DFT results

| Formula | Space group | System | Theory | Result |
|---|---|---|---|---|
| PdAl$_2$ | Fm$\bar{3}$m | - | RPBE | lattice constant a 5.9841 Å |
| polar orthorhombic Pca2_1 phase of HfO$_2$ with 12.5% of its cations replaced by Y plane by plane in adjacent planes normal to its a axis and 3.12% of its O sites vacant for charge compensation | - | variable-cell relaxation to zero stress, Hf$_{28}$Y$_4$O$_{62}$ supercell | r2SCAN+rVV10 | lattice constant a 5.238 Å; lattice constant b 5.074 Å; lattice constant c 5.088 Å |